1. In₃Al₃NP₅ (space group P3m1), under 4.5 GPa: PET-OMat-S (machine-learned potential) (remark: without LO-TO splitting) top zone-centre optical mode 523 cm-1
2. K₃SH (space group Pm3̄m): PET-OMat-S (machine-learned potential) (remark: without LO-TO splitting) top zone-centre optical mode 788 cm-1